Compound	Space group	Functional	Formation energy [eV/atom]
SiB₂₀P₂₀	I4̄m2, No. 119	r2SCAN	-0.46
TbFeSi	Pnma, No. 62	r2SCAN	-0.52
MgHf₂Ta₄N₈H₂	P3̄m1, No. 164	r2SCAN	-1.30
RhVS₄	P4₁, No. 76	HSE06+D3	-0.78
Ni₃Hg₂S₂	R3̄m, No. 166	r2SCAN	-0.29
LiGaSiSe₄	Pc, No. 7	HSEsol	-0.80
HfGa₂	I4₁/amd, No. 141	r2SCAN	-0.50
Li₂Cu₂O₃	Cmcm, No. 63	r2SCAN	-1.17
Sn₂WO₇	P2₁/c, No. 14	r2SCAN+rVV10	-2.04
SrGeO₂	P2₁/m, No. 11	r2SCAN	-2.28
MgFeCu₂	P1̄, No. 2	r2SCAN	-0.04
Mn₄CoNi₃As₄	P4̄3m, No. 215	r2SCAN	-0.37
Ca₆BiO₈	Fm3̄m, No. 225	r2SCAN	-2.77
BaGe₂O₄	P2₁/c, No. 14	r2SCAN	-2.12
Cr₂GaGe	I4/mcm, No. 140	r2SCAN	0.05
V₈B	Cmcm, No. 63	r2SCAN	-0.20
AgInO(AsO₄)	P2₁2₁2₁, No. 19	r2SCAN+rVV10	-1.21
Na₂BaMgI₆	P2₁, No. 4	r2SCAN	-1.56
PdCrSe3	P-1	r2SCAN+rVV10	-0.56
LaMn₂SnBi₂	P4/nmm, No. 129	r2SCAN+rVV10	-0.41
Si2CO6	P21/c	r2SCAN+rVV10	-2.47
B₄CN₄	R3̄c, No. 167	r2SCAN	-1.17
MoMn₃Al₂Ge₂	P4̄m2, No. 115	r2SCAN	-0.14
Cu₄TaO₄	P2/c, No. 13	r2SCAN	-1.40